[r2SCAN meta-GGA] ScAgP2Se6, S_Se defect in a sheet, 1 out of 18: conduction band minimum below the vacuum level = 4.03 eV
[SevenNet-0 (machine-learned potential)] Hf2Ge (I4/mcm, #140): V/N = 19.5 A^3/atom
[TM] Zr3Ti3Ge2Si (P31m, #157), neutral V_Ge defect, simulation box of 27 atoms: electronic density of states near the Fermi level (within about 0.4 eV) = 0.741 states/eV per atom
[r2SCAN+rVV10] BaScAgS2Se (Cmcm, #63): directionally averaged hole effective mass (harmonic mean) = 0.569 mₑ
[HSEsol] ordered In0.5Ga0.5Sn (P4/mmm, #123), Cd_Ga defect, 1 out of 8 (remark: doubtful: the cells may differ in a second way, such as a distortion that only some of them made, so their differences needn't come from the stated change): electronic density of states near the Fermi level (within about 0.4 eV) = 0.413 states/eV per atom
[r2SCAN meta-GGA] Ni3Cu (C2/m, #12): V/N = 10.7 A^3/atom
[SOGGA] FeGa3 (P42/mnm), Pb substituting for Ga (2-fold site), 8.33% Pb: net spin magnetization integrated over the cell = 0.937 μ_B, maximum spin magnetic moment on a single atom = 0.356 μ_B
[r2SCAN meta-GGA] Au6Mg5Cu3 (Amm2, #38): formation energy per atom = -0.30 eV/atom
[sX-LDA] Ga2NP, (110) film, about 9 Å thick (on the ordered crystal's own axes), with Sb for the outermost P: theoretical lowest direct bandgap = 1.908 eV
[HSEsol] CaAuBiSe3 (P21/m, #11): theoretical lowest direct bandgap = 0.584 eV
[rev-vdW-DF2] Y6CSe5 (C2/m, #12): electronic density of states near the Fermi level (within about 0.4 eV) = 0.406 states/eV per atom
[r2SCAN+rVV10] MgCu2Zn4 (R-3m, #166), (0001)-oriented surface, 12.4 Å slab: WF = 3.98 eV
[r2SCAN meta-GGA] Zn7S3Te2Se2 (Imm2, #44): formation energy per atom = -0.78 eV/atom
[PBEsol+DMFT] Mn2Al (I4/mmm), Mg substituting for Mn, 1 in 18: maximum PM-phase persistent d-shell moment = 0.581 μ_B, largest instantaneous d-shell magnetic moment = 2.054 μ_B
[optB86b-vdW] CrPd2Au (P4/mmm, #123): electronic density of states near the Fermi level (within about 0.4 eV) = 0.969 states/eV per atom, spin polarization near the Fermi level = 69.09 %, maximum spin magnetic moment on a single atom = 3.256 μ_B
[DFT (PBEsol)] HfTi2NbN4 (Cmmm, #65), B_N defect (next to 2 Hf, 2 Nb and 2 Ti), 1 out of 16: electronic density of states near the Fermi level (within about 0.4 eV) = 0.396 states/eV per atom
[DFT (PBEsol)] SmVO3 (Pnma), (001) surface, 5.4 Å film: electronic density of states near the Fermi level (within about 0.2 eV) = 1.650 states/eV per atom, spin polarization near the Fermi level = 99.18 %, maximum spin magnetic moment on a single atom = 5.321 μ_B
[DFT (PBEsol)] La6In2Sb (P-62m, #189): formation energy per atom = -0.51 eV/atom
[r2SCAN meta-GGA] VWN2 (P3m1, #156), neutral Vac_W defect (site 3 of 3), simulation box of 48 atoms: electronic density of states near the Fermi level (within about 0.4 eV) = 0.352 states/eV per atom
[r2SCAN meta-GGA] ordered Cs0.5K0.25Rb0.25CaBi (I4mm, #107): theoretical VBM–CBM gap = 1.41 eV
[r2SCAN meta-GGA] Pd2Ag7 (P-31m), Au substituting for Ag (next to 10 Ag and 2 Pd), 1 in 21: cell parameter a = 4.983 Å, length of lattice vector c = 6.968 Å, mean distance between the dopant and its 12 nearest neighbours = 2.875 Å, per-atom volume change ΔV/V_0 = 0.090 %
[r2SCAN+SOC] SiGe35C4 (R3m): electronic density of states near the Fermi level (within about 0.4 eV) = 0.069 states/eV per atom
[M05-2X] Hf3PtSe8 (P-3m1, #164), neutral Pt_Se defect (site 4 of 4), simulation box of 48 atoms: theoretical largest spacing between adjacent energy levels near the Fermi level = 2.769 eV, theoretical HOMO-LUMO gap = 2.769 eV
[r2SCAN meta-GGA] TaTe2Se2 (Pma2, #28): theoretical VBM–CBM gap = 0.00 eV
[HSE06 hybrid DFT] Cs2AsF5 (I4mm, #107), (100)-oriented surface, 13.2 Å slab: theoretical lowest direct bandgap = 5.958 eV
[BEEF-vdW] Co21B6Sn2 (Fm-3m), Pt substituting for Co (12-fold site), 1 in 21 (remark: doubtful: it includes the strain energy of another functional's geometry): substitutional energy = 0.18 eV
[r2SCAN meta-GGA] ordered Mg0.4Zn0.6Se0.4Te0.6 (R3m, #160), (11-20)-oriented surface, 4.3 Å slab: surface energy σ = 0.29 J m⁻²
[HLE17] Ag2TeI4 (I4/m), (100) surface, 4.0 Å film: WF = 7.05 eV
[r2SCAN+rVV10] WSnS4 (Pmmn), sheet, 3 layers: mean nearest-neighbour (NN) spacing = 2.444 Å, vertical height h between the lowest and highest atoms = 15.08 Å, mean spacing of neighbouring layers = 5.990 Å
[r2SCAN+SOC] VMoRu (P4/nmm, #129), (100)-oriented surface, 12.1 Å slab: WF = 3.83 eV
[HSE06 hybrid DFT] CsTiTeSe (Cc, #9): average distance from Te to its 2 nearest neighbors = 2.671 Å, average distance from Se to its 2 nearest neighbors = 2.451 Å
[HSEsol] LaTaGe (P4/nmm, #129), (100)-oriented surface, 10.1 Å slab: theoretical VBM–CBM gap = 0.00 eV